Calculated properties

## L11 PtCu (R-3m), neutral nitrogen interstitial (N$_{\mathrm{i}}$), 32-atom cell
GGA-PBEsol results
density of electronic states g(E) within roughly 0.4 eV on either side of the Fermi level: 0.517 states/eV per atom

## Cd3ZnTe2Se2 (Cmm2)
GGA-PBEsol results
computed energy gap: 0.5 eV

## PtPdGeSi (100) (Pmn2$_{1}$), 3.6 Å film
GGA-PBE results
density of electronic states g(E) within roughly 0.2 eV on either side of the Fermi level: 0.579 states/eV per atom

## HfGe2Si3N8 (Cm)
GGA-PBE results
mean separation ⟨d⟩ between germanium and its 4 closest neighbors: 1.962 Å
mean separation ⟨d⟩ between hafnium and its 4 closest neighbors: 2.102 Å

## SiC3 (P-4m2)
MS2 results
volume per atom: 8 Å3/atom

## Cd$_{2}$SSe (P-4m2), manganese atom occupying a cadmium lattice site (MnCd), 6.25% Mn
GGA-PBEsol results
cell parameter a: 4.199 Å
lattice constant c: 5.939 Å
average nearest-neighbor distance at the 4-coordinate dopant site: 2.441 Å
per-atom volume change ΔV/V$_{0}$: -1.102 %

## HfNb$_{2}$VC$_{4}$ (11-20) (R3m), 6.3 Å film
GGA-PBE results
workfunction: 3.8 eV

## Na$_{6}$B$_{2}$Se$_{5}$S (P1)
r²SCAN results
crystallographic density D$_{x}$: 3.029 g/cm^3
mean distance to the closest neighbouring atom: 2.345 Å
cell parameter a: 6.875 Å
lattice constant b: 6.992 Å
lattice constant c: 8.618 Å
⟨d$_{NN}$⟩ for S: 1.806 Å

## Sc$_{4}$InN$_{5}$ (R-3m)
BLYP results
bulk modulus: 179 GPa

## CoPtGeSi (100) (Pmn2$_{1}$), 7.0 Å film
r²SCAN results
density of electronic states g(E) within roughly 0.2 eV on either side of the Fermi level: 0.602 states/eV per atom

## PdNiAgIn$_{2}$ (P3m1)
SevenNet-0 (machine-learned potential) results
volume per atom: 19 Å3/atom

## Li2ZnCdP2 (P-4m2)
WC results
elastic stiffness constant C$_{13}$: 38.75 GPa
elastic stiffness constant C$_{33}$: 119.7 GPa
elastic stiffness constant C$_{44}$: 49.54 GPa

## RuCoNi (11-20) (P3m1), 5.1 Å film
vdW-DF-cx results
density of electronic states g(E) within roughly 0.2 eV on either side of the Fermi level: 1.724 states/eV per atom
spin polarization near the Fermi level: -18.06 %
maximum atom-resolved spin moment: 1.673 Bohr magnetons

## CuAu-I GaAlAs$_{2}$
PW91 results
volume per atom: 24 Å3/atom

## rutile hafnia (001) (P4$_{2}$/mnm), 6.4 Å film
HSE06@PBE results
electron affinity χ: 1.9 eV
measured: HfO2 (phase not stated): electron affinity 2.5 eV

## Ga$_{2}$AlPAs$_{2}$ (P3m1), tellurium atom occupying an arsenic lattice site (TeAs) (next to 4 Ga), 1 in 8
GGA-PBE results
remark: doubtful
substitution energy: 0.9 eV

## TaNbN2 (P-6m2), neutral Nb vacancy, 36-atom cell
GGA-PBEsol results
density of electronic states g(E) within roughly 0.4 eV on either side of the Fermi level: 0.216 states/eV per atom

## La$_{2}$ScAlO$_{6}$ (R-3)
MACE-MPA-0 (machine-learned potential) results
ΔH$_{f}$: -3.6 eV atom⁻¹

## K$_{2}$TaNbO$_{6}$ (P4/mmm), neutral vacancy on the oxygen sublattice (VO) (next to 2 Ta), 30-atom cell
GGA-PBEsol results
mean radial displacement of the defect's first coordination shell (positive outward): 0.137 Å
displacement d$_{max}$ of the most displaced host atom: 0.138 Å

## Mg2CdZnS4 (R-3m), Cl substituting for S (next to 3 Cd and 3 Mg), 25% Cl
GGA-PBEsol results
cell parameter a: 3.623 Å
lattice constant c: 42.69 Å
average nearest-neighbor distance at the 6-coordinate dopant site: 3.038 Å
per-atom volume change ΔV/V$_{0}$: 14.77 %

## InCu$_{3}$O$_{2}$ (0001) (R-3m), 13.1 Å film
GGA-PBE results
electron affinity χ: 3.9 eV

## TlI, (110) film, about 15 Å thick, with Rb for the outermost Tl
GGA-PBEsol results
ionization potential (IP): 4.7 eV

## GaAl$_{3}$B$_{2}$N$_{6}$ (Cm), neutral interstitial aluminum (Al$_{\mathrm{i}}$), 36-atom cell
HSE06@PBE results
computed largest E$_{g}$ near the Fermi energy: 1.422 eV
computed gap between the highest occupied and lowest unoccupied levels: 0.935 eV
cell spin magnetic moment: 1 Bohr magnetons
maximum atom-resolved spin moment: 0.076 Bohr magnetons

## In3PAs2 (P3m1), (11-20) surface, 6.5 Å film
PET-OMat-S (machine-learned potential) results
surface energy σ: 0.5 J/m²